First-principles data

Au5SiP (space group P4/mmm)
functional: r2SCAN
formation energy per atom: 0.25 eV per atom

Sr2K2NiO2S2 (space group I4/mmm)
functional: HISS
net magnetization: 0.22 μB/atom

HfZrMoRh (space group P4mm)
functional: PET-OMat-S (machine-learned potential)
frequency of the lowest Γ-point optical mode (negative values denote imaginary frequencies): 89.39 cm-1

SrAsH (space group P21/m)
functional: PET-OMAD-S (machine-learned potential)
remark: without LO-TO splitting
highest optical phonon frequency at Γ: 1881 cm-1